With LC-ωPBE, we obtain for Mg2Ge2Sb3As (C2) (remark: doubtful: it includes the strain energy of another functional's geometry) a ΔE_mix vs. I-42d MgGeAs2 and I-42d MgGeSb2 of 12.03 meV per atom.